[r2SCAN] Sc₆O (P3̄1m), at 1.5 GPa: lattice parameter along the a axis = 5.666 Å, cell parameter along the c axis = 5.180 Å, density = 3.295 g/cc, mean nearest-neighbour distance = 2.231 Å, smallest first-neighbour distance of scandium = 2.231 Å, d_max from Sc to its first coordination shell = 2.231 Å